Computed values

SnSSe/HfSe2 heterobilayer (top/bottom) in AbC/BaC stacking, upper layer S-Sn-Se bottom to top, site order bottom to top, uppercase = anion, coherently strained layers by HSE06-D3(BJ) on r2SCAN+rVV10 geometries (remark: not checked against measurements; sensitive to the layer spacing, which this method didn't relax) -> energy difference relative to the AbC AcB stacking configuration 10.93 meV per unit cell
bilayer of BiTeCl (Cl-Bi-Te from the bottom) on BiTeCl (Te-Bi-Cl from the bottom) midway between AbC AcB and AbC BaC stacking, sites labeled bottom to top, uppercase for anions and lowercase for cations by rev-vdW-DF2 (remark: not checked against measurements; sensitive to the choice of valence shells) -> energy difference relative to the AbC AcB stacking configuration 24.33 meV per unit cell, interlayer distance between facing atomic planes 2.873 Å
a bilayer of SnSSe (Se-Sn-S from the bottom) on SnS2 in AbC CbA stacking, sites lettered from the bottom, anions in capitals, strained to a common lattice by LDA (remark: not checked against measurements) -> energy difference relative to the AbC AcB stacking configuration 87.97 meV per unit cell, interlayer distance between facing atomic planes 3.704 Å, out-of-plane potential difference (top minus bottom, in vacuum) -318.8 mV
antiparallel bilayer of CdI2-type ZnBr2 on ZrS2 with its upper layer shifted 7/12 of the cell's long diagonal from AbC CbA stacking, stacking written bottom to top (capitals = anions), both layers on one strained lattice, AbC AcB at 1/3 by r2SCAN+rVV10 (remark: not checked against measurements) -> energy difference relative to the AbC AcB stacking configuration 13.93 meV per unit cell, interlayer distance between facing atomic planes 3.258 Å, out-of-plane potential difference (top minus bottom, in vacuum) 73.4 mV
PtSSe/PtSe2 stack with the upper layer slid 5/12 of the long diagonal away from AbC CbA stacking, PtSSe uppermost in S-Pt-Se order from the bottom, stacking written bottom to top (capitals = anions), both layers on one strained lattice, AbC AcB at 1/3 by r2SCAN+rVV10 (remark: not checked against measurements) -> energy difference relative to the AbC AcB stacking configuration 12.95 meV per unit cell, interlayer distance between facing atomic planes 2.995 Å, out-of-plane potential difference (top minus bottom, in vacuum) 587.7 mV